Computed values

Compound, Space group, Theory, Magnetic moment per atom [μB/atom]
Ni4MgO8, R-3m, r2SCAN+U, 0.0
Cr2GaN, P63/mmc, r2SCAN, 0.0